Calculated properties

Compound	Case	Functional	Remark	O 1s core-level shift (CLS) from the mean O binding energy in the pristine film [eV]
amorphous InGaZnO4	O atom (neighbours Ga at 1.87 Å (which has 4 O), Ga at 1.92 Å (4 O), In at 2.11 Å (5 O); 2.56 Å from the defect) at an O vacancy (charge +2; the missing O was bonded to 2 In and 2 Ga; nearest metals Ga at 2.2 Å, In at 2.3 Å, Ga at 2.3 Å, In at 2.7 Å and Zn at 3.0 Å)	HSE06 ΔSCF on r2SCAN geometries	not checked against measurements; a learned potential made the glass; includes a lasting rearrangement of the glass; without the cell's charged background, about 0.2 eV higher per unit of positive charge	0.79